Computed values

## HfO2 on Ge(001), O atom (bonded to 3 Hf at 2.06 to 2.26 Å; 4.0 Å from the defect's centre; 3.0 Å into the amorphous HfO2 from the interface) at a Ge dangling bond (backed by three Ge) with added Cl (charge 0; 0.2 Å into the amorphous HfO2 from the interface) in a stack
r²SCAN ΔSCF on HSE06 geometries results
remark: atoms' shifts narrowly missed their lab check; one small model of the interface; includes a wider rearrangement of the stack
O 1s CLS vs. mean BE inside defect-free a-HfO2: -0.36 eV

## the third transition state in the aqueous cleavage of the Si-O bond of SiF3-OSi(OH)3 (a cluster model of SiO2) by OH⁻, 2 further explicit waters, etchant at 1 mol/L, associative path; at this point: Si-O breaks and 2 H transfers
B3LYP-D4/C-PCM results
length of the Si–O bond to the leaving group: 1.876 Å
imag. freq. (abs. value): 586 cm-1

## SiO2(101) (α-cristobalite, OSiMe3: 2.4 nm⁻², OH: 2.4 nm⁻²), F atom (in a molecule with no bond to the surface; bonded to Cl; accepting an H bond from O; one of 2 alike) of intact adsorbed ClF3, surface concentration Γ = 0.61 nm⁻²
HSE06 ΔSCF on r²SCAN+rVV10 geometries results
remark: not checked against measurements; one of several forms of this termination; at best metastable, as a reacted form is lower
F 1s CLS relative to the F atom bonded to Cl in gas-phase ClF3, d(F–Cl) 1.71 Å: -2.11 eV

## 5-coordinated surface site of GaF3 (01-12), reaction GaH* + F* + SiH4(g) → GaH2* + SiH3F(g) at a top Ga atom (originally bonded to 5 F), A = 2.01 nm² per surface cell
RPBE//r²SCAN+rVV10 results
remark: not checked against measurements; a state may be metastable
ΔE of ligand uptake: 0.11 eV

## In-Ga-O in the amorphous phase (In:Ga at. ratio 1:5), Ga atom (neighbours O at 1.95, 1.96, 1.99 and 2.02 Å; nearest metal Ga at 2.99 Å; 1.83 Å from the defect) with the most spin in its sphere at an O vacancy holding one H (charge 0; as H on metal; the missing O was bonded to 3 Ga; nearest metals Ga at 1.8 Å, Ga at 2.1 Å, Ga at 2.1 Å, In at 3.2 Å and Ga at 3.4 Å)
HSE06 on r²SCAN geometries results
remark: not checked against measurements; a learned potential made the glass; it may ionize in a larger cell; this method's Ga and In couplings were 30 to 70% too small in two measured radicals; the isotropic part lacks core polarization; this form is never the stable one in HSE06
isotropic hyperfine coupling a_iso of gallium-69: 1970 MHz
⁶⁹Ga hyperfine tensor eigenvalue closest to zero: 1920 MHz
principal value of A(⁶⁹Ga) with the second-largest magnitude: 1921 MHz
largest-magnitude principal component of the gallium-69 hyperfine interaction: 2068 MHz

## extra O atom at an interstitial site near the amorphous Al2O3/amorphous InGa3Zn2O8 interface, 0.8 Å into the amorphous InGa3Zn2O8 from interface 1, bonded to 1 O + 1 Zn at charge +1, bonded to 1 Al + 1 Ga + 1 Zn at charge -2, Fermi level at the VBM of amorphous InGa3Zn2O8, against O2 molecules
HSE06 hybrid DFT results
remark: one site in one model; includes a wider rearrangement of the stack; the defect moves or rebonds away from this site; its depth differs with its charge; not checked against measurements
defect formation energy in charge state -1: 3.70 eV

## thermal ALD of TiSi2 on Si/Ti-terminated C54-TiSi2(131) (axes a < b < c) from Ti(CH3)2Cp2, then Si3H8, doses: 10 Pa for 2 s then 100 Pa for 10 s, with 5 s purges
a mean-field microkinetic model on rev-vdW-DF2 (worse than guessing on published processes) results
remark: this model missed its lab check; the model has no sink for the precursor's carbon, so any that stays limits growth; saturation is unsure, as dense layers rebuild the surface; no growth of TiSi2, with solid C favoured; that may be false, as this functional puts deposition too far uphill
net Si growth per cycle at 200 °C: 0.00 atoms/nm²
net Ti growth per cycle at 200 °C: 0.00 atoms/nm²

## MoBr4* dissociation to MoBr3* + Br* over Si-precovered, Si-terminated Mo3Si(110) (8.9 adatoms/nm²), lateral cell area: 1.35 nm²
optB88-vdW//rev-vdW-DF2 results
remark: the same calculation in rev-vdW-DF2 missed its lab check on clean surfaces' barriers; the saddle has no imaginary mode on a rigid slab
transition-state energy relative to the gas-phase reactant: -2.40 eV

## HZO (HfZrO4) [Pc, #7], fluorine–tungsten defect pair (F(O)–W(Hf)), polar orthorhombic phase, Hf and Zr in alternate (001) planes, charge -1, spin 1, on the O site with 2 Hf and 1 Zr at a mean 2.11 Å, about C1 symmetry, nucleus: Zr with 7 O at 2.04 to 2.28 Å, 3.39 Å from the atom with the most spin
DD-PBE0 on HSE06 geometries results
remark: hardly checked against measurements for such a metal; the isotropic part is numerically unsure by about 3 MHz; the isotropic part lacks core polarization
⁹¹Zr Fermi contact term A_iso: -9.62 MHz

## non-crystalline Al2O3 with OH, rearranged, then with added HF at an areal density of 5.4 nm⁻², recoil ejection of AlF2 from the surface, outward-normal kick to AlF2 (2× Al-O, 1× Al-F surface bonds, Al at −1.29 Å relative to the highest atom), 1.11 nm² cell area, 0 K, one trajectory, 10.2 eV recoil
r²SCAN molecular dynamics results
remark: may be off, as the trajectory didn't conserve energy well; a learned potential made the glass
ejection angle from the surface normal as the AlF3(OH2) clears the surface: 44 °
lateral center-of-mass kinetic energy of AlF3(OH2) upon detachment from the surface: 0.63 eV
rotational and vibrational kinetic energy of AlF3(OH2) on leaving the surface: 0.96 eV
slab kinetic energy at the moment of AlF3(OH2) escape: 2.14 eV
maximum displacement magnitude among slab atoms when the AlF3(OH2) has just cleared the surface: 2.64 Å

## the reaction Al(CH3)3* → Al(CH3)2* + CH3* on Al/Ni-terminated NiAl(110) precovered with 2.4 dmap per nm², 1.64 nm² cell, dmap: 1-dimethylamino-2-propoxide
r²SCAN+rVV10//rev-vdW-DF2 results
remark: the same calculation in rev-vdW-DF2 missed its lab check on clean surfaces' barriers; the layer rearranges into a higher form than its reference, and a lower one may exist; the layer rearranges into a lower form than its reference; the layer has a lower arrangement that the search missed; the saddle has no imaginary mode on a rigid slab
reverse activation energy relative to the separately adsorbed products: 0.77 eV

## hexagonal La2O3 [P-3m1], Y on La's site next to Y on La's site, in its lowest form at each charge
HSE06 hybrid DFT results
remark: the supercell may bias an open shell's anisotropy; not checked against measurements
rate of change of the formation energy with equibiaxial tensile strain in (001), charge +1, Fermi level at the top of the valence band: 107 meV/%
lowest slope of formation energy vs. tensile strain among defect orientations, uniaxial stress along [100], charge +1, Fermi level at the valence band maximum: 17 meV/%
maximum strain derivative of the defect formation energy over orientations, uniaxial tension along [100], charge state +1, Fermi level at the VBM: 19 meV/%

## amorphous In-Ga-Zn oxide (In:Ga:Zn = 2:1:1), O atom (bonded to 3 In and 1 Zn; 3.54 Å from the defect) at an O vacancy (charge 0; the missing O was bonded to 2 In, 1 Ga and 1 Zn; nearest metals Ga at 2.2 Å, Zn at 2.2 Å, In at 2.3 Å, In at 2.6 Å and In at 3.0 Å)
r2SCAN meta-GGA results
remark: such values missed their lab check; a learned potential made the glass; includes a lasting rearrangement of the glass
oxygen-17 quadrupolar coupling C_Q: 1.92 MHz
η_Q: 0.50

## gaseous La(NCO)3, name: tris(isocyanato)lanthanum
binary-encounter-Bethe (BEB) theory on G0W0 levels//ωB97X-D3(BJ) results
remark: not checked against measurements
σ_max (total electron-impact ionization): 19.2 Å²
electron energy at the ionization cross section maximum: 87 eV

## amorphous Ga-Zn oxide (Ga:Zn = 1:5), Zn atom (bonded to 4 O; 2.33 Å from the defect) at interstitial H (charge -1; as a hydroxyl; nearest metals Zn at 2.2 Å, Zn at 2.3 Å, Zn at 2.3 Å, Zn at 2.4 Å and Zn at 2.5 Å)
LAK on r²SCAN geometries results
remark: such values missed their lab check; a learned potential made the glass; it may ionize in a larger cell; metals trap two of the electrons, and in HSE06 such forms are almost never as stable as charge +1
QCC C_Q for Zn-67: 37.7 MHz

## an O vacancy near the interface of amorphous La2O3 on amorphous SiO2, 4.6 Å into the amorphous SiO2 from interface 2, at a site bonded to 2 Si
HSE06 hybrid DFT results
remark: one site in one model
net spin magnetic moment in charge state +1: 1 μB
d(Si–Si), shortest across the vacancy in the +1 charge state: 3.65 Å
Hirshfeld spin on the main spin-bearing atom, Si, q = +1: 0.62 μB